crystal & symmetry & system & theory & surface energy [J/m2] \\
\hline
Y2C electride & R-3m & (10-14) surface & r2SCAN+rVV10 & 1.09 \\